First-principles data

* a Ge vacancy near the interface of SiO2 on Si0.75Ge0.25(001) strained to Si, 0.5 Å into the Si0.75Ge0.25 from interface 1, at a site bonded to 1 Ge + 3 Si: TASK (remark: one site in one model; one charge is only metastable; includes a wider rearrangement of the stack; the same calculation in HSE06 missed its lab check) thermodynamic charge transition level ε(0/-1) referenced to the Si0.75Ge0.25 valence band maximum 1.58 eV
* a Si dangling bond (backed by one Ge, one O and one Si) with Sb in place of the Si near the interface of HfO2/SiO2 on Si0.75Ge0.25(001) strained to Si, 0.6 Å into the Si0.75Ge0.25 from interface 1, the upper (001) face of Si0.75Ge0.25 against SiO2: HISS (remark: one site in one model; one charge is only metastable; the same calculation in HSE06 missed its lab check) thermodynamic charge transition level ε(0/-1) referenced to the Si0.75Ge0.25 valence band maximum 1.76 eV, thermodynamic charge transition level ε(0/-2) referenced to the Si0.75Ge0.25 valence band maximum 1.61 eV, thermodynamic charge transition level ε(-1/-2) referenced to the Si0.75Ge0.25 valence band maximum 1.47 eV
* a Si vacancy near the interface of pseudomorphic Si0.75Ge0.25 on Si(001), 0.7 Å into the Si0.75Ge0.25 from interface 1, at a site bonded to 1 Ge + 3 Si: TASK (remark: one site in one model; the same calculation in HSE06 missed its lab check) thermodynamic charge transition level ε(0/-1) referenced to the Si0.75Ge0.25 valence band maximum 0.34 eV, thermodynamic charge transition level ε(-1/-2) referenced to the Si0.75Ge0.25 valence band maximum 0.48 eV